## SnSiGe2 (I212121)
GFN1-xTB (tight binding) results
energy relative to the composition-weighted average of SiGe3 and Sn3Si in their P-4m2 forms: -152.0 meV atom⁻¹